Compound  Space group  Theory  Energy of mixing from TiRu and TaRu in the Pm-3m structure [meV/atom]
TaTiRu<sub>2</sub>  P4/mmm  SevenNet-0 (machine-learned potential)  -9.229